First-principles data

| crystal | system | functional | remark | result |
|---|---|---|---|---|
| carbon-depositing step CCHCHCHCC* → CCHCHCHC* + C* on the (111) face of platinum | - | harmonic transition-state theory on RPBE//rev-vdW-DF2 | - | log10 of the forward rate constant in s⁻¹ (200 °C) -0.2; log10 of the forward rate constant in s⁻¹ (300 °C) 2.1; log10 of the forward rate constant in s⁻¹ (400 °C) 3.7; log10 of the backward rate constant in s⁻¹ (300 °C, per site at unit coverages) -0.2 |
| the reaction Rh(CF3C(O)CC(CF3)O)(CO)2* → Rh(CO)2* + CF3C(O)CC(CF3)O* on Rh(111) | - | harmonic transition-state theory on rev-vdW-DF2 | this method missed its lab check on barriers; the saddle has no imaginary mode on a rigid slab; the barrier may be far too high, as the path may not begin at the reactant's lowest pose | log10 of the forward rate constant in s⁻¹ (200 °C) 9.0; log10 of the forward rate constant in s⁻¹ (300 °C) 9.6; log10 of the forward rate constant in s⁻¹ (400 °C) 10.1 |
| reaction AlH3(N(CH3)3)* → AlH2(N(CH3)3)* + H* on Al/Co-terminated CoAl(110) precovered with 6.6 Cl per nm² | lateral cell area: 0.91 nm² | harmonic transition-state theory on rev-vdW-DF2 | this method missed its lab check on clean surfaces' barriers; the layer rearranges into a higher form than its reference, and a lower one may exist; may be too fast, as any rise to the separated fragments isn't counted | log10 of the forward rate constant in s⁻¹ (200 °C) 11.6; log10 of the forward rate constant in s⁻¹ (300 °C) 11.9; log10 of the forward rate constant in s⁻¹ (400 °C) 12.1; log10 of the reaction probability per collision from the gas (300 °C, if the layer doesn't block it) 0.0 |
| transfer of one hydrogen atom from HCOOH* to the surface, leaving COOH*, on Ru(0001) initially covered with 1.9 Cp rings/nm² | lateral cell area: 1.59 nm² | harmonic transition-state theory on rev-vdW-DF2 | this method missed its lab check on clean surfaces' barriers | log10 of the forward rate constant in s⁻¹ (200 °C) 11.6; log10 of the forward rate constant in s⁻¹ (300 °C) 11.7; log10 of the forward rate constant in s⁻¹ (400 °C) 11.8; log10 of the backward rate constant in s⁻¹ (300 °C, per site at unit coverages) 3.4 |